Simulation summary

[mTASK] AgBaNaS4Sn (space group I-4), at 1 gigapascals: theoretical energy gap = 2.6 eV
[SevenNet-l3i5 (machine-learned potential)] Rb3SO4F (space group P-43m): bulk modulus B_0 = 26 GPa